Calculated properties

Crystal & System & Functional & Remark & Energy at s = 0.04 Å relative to the initial state [meV per 4-atom cell] & Energy at s = 0.09 Å relative to the initial state [meV per 4-atom cell] & Energy at s = 0.13 Å relative to the initial state [meV per 4-atom cell] & Energy at s = 0.17 Å relative to the initial state [meV per 4-atom cell] & Energy at s = 0.21 Å relative to the initial state [meV per 4-atom cell] & Energy at s = 0.27 Å relative to the initial state [meV per 4-atom cell] \\
\hline
1L PbSnSeTe (SnS-type, top Sn/Te, bottom Pb/Se) & coherent P → −P switching at fixed lattice parameters, s the all-atom path length & r2SCAN+rVV10 & not checked against measurements & 0.2 & 1.0 & 1.4 & 1.5 & 1.5 & 1.4 \\